Computed values

Zn₄Cd₃Te₇ (R3m, #160) / HSE06 / calculated largest energy gap near the Fermi level: 1.667 eV / calculated E_LUMO − E_HOMO: 1.667 eV
AlLaCa₂N (P2/m, #10) / LDA / average DOS within approximately ±0.4 eV of the Fermi level: 0.815 states/eV per atom
(110)-oriented Co₃WTi₄ surface (P4/mmm, #123), film thickness 10.7 Å / r2SCAN / average nearest-neighbor distance: 2.501 Å / geometric slab thickness excluding atomic radii: 8.769 Å / shortest interatomic distance: 2.346 Å
W₆NbTa (Cmmm, #65), neutral niobium on the tantalum site (Nb(Ta)), 32-atom cell, chemical potentials of the pure elements / r2SCAN / formation energy: 0.1 eV